## Al1 As6 Ga3 In4 N2 (space group Cm)
DFT-HSE06 results
calculated band gap E<sub>g</sub>: 0.00 eV

## Au1 Co4 Sc1 (space group F-43m)
PBEsol+DMFT results
max. long-lived d moment (PM state): 0.816 μ_B
maximum instantaneous local moment of a d shell: 1.588 μ_B

## In3 Pt2 Y2 (space group C2/m), neutral point defect In<sub>Pt</sub>, 28-atom supercell, elemental reference states
PET-MAD-S 1.6 (machine-learned potential) results
E<sub>form</sub>: 1.96 eV

## Al2 In1 P3 (space group R3), point defect Pb<sub>Al</sub> (site 1 of 2), 1 in every 16 substituted
MS-B86bl results
cell spin magnetic moment: 0.997 μ_B
largest atomic spin magnetic moment: 0.128 μ_B

## Ag3PO4 (space group R3c)
DFT-r2SCAN results
threshold energy for strong absorption (10 per micrometer): 3.769 eV
power reflection coefficient at 589 nm: 12.65 %
refractive index at 589 nm: 2.099
extinction coefficient at 589 nm: 0.087
refractive index at 193 nm: 2.010
extinction coefficient at 193 nm: 0.906
lab value: Ag3PO4 (cubic H2_1, P-43n): refractive index 1.975 (at 589 nm)

## Co1 Fe4 Ge2 (space group R-3m)
PBEsol+DMFT results
max. long-lived d moment (PM state): 2.098 μ_B
maximum instantaneous local moment of a d shell: 2.463 μ_B

## Al2 Co1 Ni2, (10-11)-oriented film, ~9 Å thick, indexed on the ordered crystal's axes
DFT-r2SCAN results
magnetic moment: 0.27 Bohr magnetons per atom

## Al1 As3 In4 Sb2 (space group R3m)
optPBE-vdW results
calculated band gap E<sub>g</sub>: 0.00 eV